First-principles data

W(NtBu)2(NMe2)2 adsorbed on Si(100)-(2×1), with one Cl on each dimer atom (0.42 intact molecules per nm²) was studied in r²SCAN+rVV10 (remark: the gap nearly closes, so it's sensitive to the cell and method), where its Bader net charge on the adsorbed molecule or its fragments equals 0.02 e and its adsorption-induced vacuum level shift equals -0.09 eV. CH₃CH adsorbed on Ti₅Si₃(0001) exposing both Si and Ti atoms was studied in rev-vdW-DF2 (remark: the program warned about an electronic state), where its net adsorbate charge (Bader partitioning of the electron density) equals -0.88 e, its ΔΦ upon adsorption (1 adsorbate per 1.44 nm²) equals -0.33 eV and its wavenumber of the stiffest harmonic adsorbate mode equals 2975 cm⁻¹. HCHO adsorbed on amorphous HfO2 with 6.7 OH per nm² (coverage 0.84 per nm², intact) was studied in r²SCAN+rVV10 (remark: one small patch, and a learned potential made the glass; at best metastable, as a reacted form is lower in r2SCAN+rVV10; a bond of the surface opens), where its Bader net charge on the adsorbed molecule or its fragments equals -0.16 e and its adsorption-induced vacuum level shift equals -0.38 eV. Within rev-vdW-DF2, HCOO adsorbed on Ru(0001) precovered with 9.8 CO per nm² (1.02 nm² cell) is found to have a net adsorbate charge (Bader partitioning of the electron density) of -0.49 e, a work function change upon adsorption, ΔΦ of -0.36 eV and a wavenumber of the stiffest harmonic adsorbate mode of 3024 cm⁻¹. Zr(NMe2)4 adsorbed on bare Si0.5Ge0.5(100), with buckled dimers (p(2×2)) (0.82 intact molecules per nm²) was studied in r²SCAN+rVV10 (remark: one random arrangement of the alloy), where its Bader net charge on the adsorbed molecule or its fragments equals -0.37 e and its adsorption-induced vacuum level shift equals -1.35 eV. Within rev-vdW-DF2, cyclo[CCHCHCHCH] adsorbed on Mo/Si-terminated tetragonal MoSi2(110) is found to have a net adsorbate charge (Bader partitioning of the electron density) of -1.05 e, a ΔΦ upon adsorption (1 adsorbate per 1.25 nm²) of -0.42 eV and a wavenumber of the stiffest harmonic adsorbate mode of 3136 cm⁻¹. Within r²SCAN+rVV10, BiPh3 adsorbed on hydroxylated α-Al2O3(0001), with 15.3 bridging OH per nm² (0.73 intact molecules per nm²) is found to have a Bader net charge on the adsorbed molecule or its fragments of 0.01 e and an adsorption-induced vacuum level shift of 0.04 eV. Within r²SCAN+rVV10, dicobalt hexacarbonyl tert-butylacetylene adsorbed on Ir(111), with a quarter layer of O in fcc hollows (2×2) (0.98 intact molecules per nm²) (remark: at best metastable, as a reacted form is lower in r2SCAN+rVV10) is found to have a Bader net charge on the adsorbed molecule or its fragments of 0.20 e and an adsorption-induced work function change of -1.04 eV. Within r²SCAN+rVV10, adsorbed MoCl₅ on clean Cu₂O(111) (0.81 intact molecules per nm²) (remark: partly dissociated, with a bond stretched by over 18%; the gap nearly closes, so it's sensitive to the cell and method; distant slab atoms move, so it may depend on the cell's size; the surface is metastable, as it has a lower form; at best metastable, as a reacted form is lower in r2SCAN+rVV10) is found to have a Bader net charge on the adsorbed molecule or its fragments of -0.72 e, an adsorption-induced vacuum level shift of 0.90 eV and an absolute Hirshfeld spin moment of the adsorbate of 1.95 Bohr magnetons. Within r²SCAN+rVV10, CO2 adsorbed on hydroxylated monoclinic ZrO2(-111), with 4.5 bridging OH per nm² (coverage 0.75 per nm², intact) (remark: a bond of the surface opens) is found to have a Bader net charge on the adsorbed molecule or its fragments of -0.22 e and an adsorption-induced vacuum level shift of 0.40 eV. PhSH adsorbed on bare Mo(110) (0.89 intact molecules per nm²) was studied in r²SCAN+rVV10 (remark: at best metastable, as a reacted form is lower in r2SCAN+rVV10), where its Bader net charge on the adsorbed molecule or its fragments equals -1.35 e and its adsorption-induced work function change equals -0.92 eV. Within r²SCAN+rVV10, SiH₄-adsorbed α-cristobalite SiO₂ (101) surface, 4.9 single silanol groups/nm² (0.61 intact molecules per nm²) is found to have a Bader net charge on the adsorbed molecule or its fragments of 0.01 e and an adsorption-induced vacuum level shift of 0.01 eV. Within rev-vdW-DF2, AlCpCl adsorbed on Al/Ir-terminated IrAl(110) is found to have a net adsorbate charge (Bader partitioning of the electron density) of 0.28 e, a ΔΦ upon adsorption (1 adsorbate per 1.02 nm²) of -0.34 eV and a wavenumber of the stiffest harmonic adsorbate mode of 3073 cm⁻¹. Within rev-vdW-DF2, CH adsorbed on N-terminated ε-TaN(10-11) is found to have a net adsorbate charge (Bader partitioning of the electron density) of -1.19 e, a ΔΦ upon adsorption (1 adsorbate per 1.12 nm²) of -0.01 eV and a wavenumber of the stiffest harmonic adsorbate mode of 2960 cm⁻¹. Within rev-vdW-DF2, C₂H₂ adsorbed on I-precovered Rh(111) with 4.0 I atoms per nm² (slab area 1.01 × 10⁻¹⁴ cm² per cell) is found to have a net adsorbate charge (Bader partitioning of the electron density) of -0.29 e, a work function change upon adsorption, ΔΦ of 0.01 eV and a wavenumber of the stiffest harmonic adsorbate mode of 3017 cm⁻¹. MoBr₂ surface species on a Mo₅Si₃(110) slab with silicon termination was studied in rev-vdW-DF2, where its net adsorbate charge (Bader partitioning of the electron density) equals -0.61 e, its ΔΦ upon adsorption (1 adsorbate per 1.01 nm²) equals -0.34 eV and its wavenumber of the stiffest harmonic adsorbate mode equals 221 cm⁻¹. Within r²SCAN+rVV10, adsorbed SiH₄ on clean ZrN(100) (0.73 intact molecules per nm²) (remark: the program warned about an electronic state) is found to have a Bader net charge on the adsorbed molecule or its fragments of -0.05 e and an adsorption-induced work function change of 0.27 eV. Ti(HN(CH3)2)CpN adsorbed on N/Ti-terminated TiN(100) was studied in rev-vdW-DF2, where its net adsorbate charge (Bader partitioning of the electron density) equals -0.13 e, its ΔΦ upon adsorption (1 adsorbate per 1.34 nm²) equals -0.27 eV and its wavenumber of the stiffest harmonic adsorbate mode equals 3158 cm⁻¹. cyclo[CH2CHCHCHCHCH] adsorbed on W(110) was studied in rev-vdW-DF2, where its net adsorbate charge (Bader partitioning of the electron density) equals -1.09 e, its ΔΦ upon adsorption (1 adsorbate per 1.14 nm²) equals -0.92 eV and its wavenumber of the stiffest harmonic adsorbate mode equals 3077 cm⁻¹. ZnMe2 adsorbed on a free monolayer of MoS2 (0.72 intact molecules per nm²) was studied in r²SCAN+rVV10, where its Bader net charge on the adsorbed molecule or its fragments equals 0.00 e and its adsorption-induced vacuum level shift equals 0.02 eV. Within rev-vdW-DF2, surface-bound COH on silicon-terminated tetragonal WSi₂(112) is found to have a net adsorbate charge (Bader partitioning of the electron density) of -1.53 e, a ΔΦ upon adsorption (1 adsorbate per 1.24 nm²) of 0.02 eV and a wavenumber of the stiffest harmonic adsorbate mode of 3580 cm⁻¹. N(CH₃)₂(ads) on Cu(111) was studied in rev-vdW-DF2, where its net adsorbate charge (Bader partitioning of the electron density) equals -0.39 e, its ΔΦ upon adsorption (1 adsorbate per 0.9 nm²) equals -0.61 eV and its wavenumber of the stiffest harmonic adsorbate mode equals 2926 cm⁻¹. cyclo[C(CH₃)N(CH₃)SiN(CH₃)](ads) on Co(0001) was studied in rev-vdW-DF2, where its net adsorbate charge (Bader partitioning of the electron density) equals -0.18 e, its ΔΦ upon adsorption (1 adsorbate per 0.85 nm²) equals -1.37 eV and its wavenumber of the stiffest harmonic adsorbate mode equals 3032 cm⁻¹. SiMe3(NMe2) adsorbed on β-Si3N4(0001) with 6.0 OH and 6.0 NH per nm² (coverage 0.67 per nm², intact) was studied in r²SCAN+rVV10 (remark: the surface is metastable, as it has a lower form), where its Bader net charge on the adsorbed molecule or its fragments equals 0.13 e and its adsorption-induced vacuum level shift equals -0.91 eV.